Calculated properties

crystal, symmetry, theory, relative energy of the chalcopyrite phase [meV atom⁻¹]
NaInSe2, R-3m, r²SCAN, 9